First-principles data

Formula	Space group	Method	Calculated band gap E_g [eV]
CaSr3Cl8	No. 139	HSE06 hybrid DFT	6.5